Simulation summary

Formula & Space group & Case & Theory & Lowest optical phonon at the zone centre (negative if imaginary) [cm⁻¹] \\
\hline
Sc$_3$AsS$_2$Se$_4$ & #8 & [010] axis strained uniaxially by +2.25% & rVV10 & 58.52 \\
2H-WS2 & P63/mmc & +4.5% shear strain between [0001] and [1-100] & rVV10 & 19.77 \\